First-principles data

C1 Mg2 N7 Zr6 (Fm-3m) / r2SCAN / lowest of the three principal plasma energies 5.45 eV / ratio of the second-largest to the largest principal plasma energy 1 / α_sol (flat surface) 47 % / daylight transmittance at a film thickness of 200 nm 7 % / localised surface plasmon Q factor (−ε1/ε2) for 555 nm light 0.00 / reflectivity at 555 nm 13 %